Computed values

[scalar-relativistic r2SCAN] pair of neutral C and N atoms in vacuum, spin-polarized (unrestricted), lowest state found: Nα − Nβ at R = 0.6 Å = 1, Nα − Nβ at R = 0.7 Å = 1, Nα − Nβ at R = 0.8 Å = 1, Nα − Nβ at R = 0.9 Å = 1, Nα − Nβ at R = 1 Å = 1